compound, method, remark, result
alumina with a crystalline W₃Zr metal gate, r2SCAN with HSE06 band edges, a learned potential made the glass; doubtful, p-type Schottky barrier height 4.546 eV
cubic ZrRh₃(111)/hexagonal niobium diselenide (0001) interface, r2SCAN+rVV10, -, work of separation 2.14 J/m2; shortest interfacial contact distance 2.47 Å; work function difference (ZrRh₃ minus NbSe₂) -1.13 eV
trigonal magnesium hydroxide (0001)/1L molybdenum disulfide interface, r2SCAN+rVV10, this method missed its lab check, out-of-plane static dielectric constant of the film 4.05
bilayer with antimony telluride on top of indium monoselenide, r2SCAN+rVV10 with HSE06 band edges, -, barrier height for electrons going from InSe to Sb₂Te₃ -0.462 eV